{"formula": "α-cristobalite SiO2(101) with 4.9 single silanols per nm²", "case": "band of the symmetric C-H stretch of CH2 bonded to C and O (the lower in wavenumber of 2 such; one mode per cell) at the reacting site after the step O-HfCl3* + glycol → O-HfCl2(OCH2CH2OH)* + HCl (earlier: HfCl4 binds at O-H and loses Cl as HCl), 1.6 nm² cell", "xc": "GGA-PBEsol", "remark": "not checked against measurements; another conformer than in r2SCAN+rVV10; the product may have lower forms", "I_IR per cell (E ⊥ surface) [km/mol]": 15}
{"formula": "monoclinic hafnium oxide", "case": "S_O–Y_Hf complex, in its lowest form at each charge", "xc": "DD-r2SCAN", "remark": "not checked against measurements", "relaxation volume (charge state +1, electron reservoir at the VBM) [Å^3]": 17.7, "relaxation volume ΔV_rel of the +1 charge state, Fermi energy at the conduction band edge [Å^3]": 18.9, "formation energy shift per percent of tensile biaxial (001) strain, q = +1, at E_F = E_V [meV/%]": -304, "linear coefficient of E_f(ε) for uniaxial stress in the [100] direction, ε > 0 in tension, charge state +1, ε_F at the VBM [meV/%]": -180}